- Rh2WO7 [P21]: r2SCAN+rVV10 E_f -1.50 eV per atom
- Fe₃Ge [Pm3̄m, no. 221]: r2SCAN E_f -0.08 eV per atom
- HgNi₃XeO₈ [R3̄m, no. 166]: r2SCAN+U E_f -0.34 eV per atom
- CaMn₂GeN₄ [P2₁/c, no. 14]: r2SCAN E_f -0.65 eV per atom